Calculated properties

We ran HSE06 hybrid DFT on tetragonal KHI2 (space group I4/mcm) ((001) biaxial strain, ε = +3%) and found that its lowest q = 0 optical phonon frequency ν_opt (minus sign if imaginary) is 23.98 cm^-1.